{"compound": "β-phase ZrF4(100) with a single added ZrF4 unit", "system": "reaction ZrBr2* + F* + SiBr4(g) → ZrBr3* + SiFBr3(g) at the added Zr atom (originally bonded to 6 F), 1.54 nm² supercell", "method": "RPBE//r2SCAN+rVV10", "remark": "not checked against measurements; a state may be metastable", "reaction energy of the ligand's uptake [eV]": -0.68}
{"compound": "6-coordinate surface site on α-AlF3(01-12)", "system": "reaction Al* + PEt3(g) → Al(PEt3)* at a top Al atom (originally bonded to 6 F), 1.92 nm² supercell", "method": "ωB97M-V//r2SCAN+rVV10", "remark": "not checked against measurements; a state may be metastable", "reaction energy of the ligand's uptake [eV]": -1.92}
{"compound": "ScF3(100) at its fivefold site", "system": "reaction Sc* + F* + CH3COOH(g) → Sc(CH3COO)* + HF(g) at a top Sc atom (originally bonded to 5 F), 1.62 nm² cell", "method": "HSE06-D3(BJ)//r2SCAN+rVV10", "remark": "not checked against measurements; includes a rearrangement of the surface", "reaction energy of the ligand's uptake [eV]": -0.83}
{"compound": "fluorinated (-111) facet of m-ZrO2 carrying 18.0 F per square nanometre", "system": "reaction Zr* + DME(g) → Zr(DME)* (DME = 1,2-dimethoxyethane) at a top Zr atom (originally bonded to 6 F; already out on the surface, 6.4 Å from its lattice site), rebuilt surface geometry, in-plane cell area 1.33 nm²", "method": "rev-vdW-DF2//r2SCAN+rVV10", "remark": "not checked against measurements; includes a rearrangement of the surface; the surface has many rebuilt forms, and lower ones may exist; the surface is metastable, as it has a lower form", "reaction energy of the ligand's uptake [eV]": -1.94}
{"compound": "GaF3(01-12) surface at a six-coordinate site", "system": "reaction Ga* + F* + Zn(C2H5)2(g) → Ga(C2H5)* + ZnF(C2H5)(g) at a top Ga atom (originally bonded to 6 F), 2.01 nm² supercell", "method": "HSE06-D3(BJ)//r2SCAN+rVV10", "remark": "not checked against measurements; a state may be metastable", "reaction energy of the ligand's uptake [eV]": -0.52}
{"compound": "clean anatase TiO2(101)", "system": "reaction Ti* + Htfac(g) → Ti(tfac)* + H* (on O) (tfac = trifluoroacetylacetonate) at a top Ti atom (originally bonded to 5 O), 1.55 nm² supercell", "method": "HSE06-D3(BJ)//r2SCAN+rVV10", "remark": "not checked against measurements", "reaction energy of the ligand's uptake [eV]": -1.36}